According to r2SCAN+rVV10, a full inhibitor layer of (3-aminopropyl)triethoxysilane (bound by APTES + H* → SiC7H18NO2* + C2H6O) on amorphous HfO$_{2}$ with 6.7 OH per 100 Å² of surface (supercell area 1.19 nm², surface density 1.7 molecules per nm²) (remark: one patch of a glass that a learned potential made) has an average N-Hf distance in the surface bonds of 2.43 angstrom, an average Si-O distance in the surface bonds of 1.61 angstrom, a mean Bader (QTAIM) charge of a molecule's largest adsorbed fragment of 0.84 e and a change in cell dipole moment relative to the uninhibited surface, positive with the positive end outward of 0.36 e Å.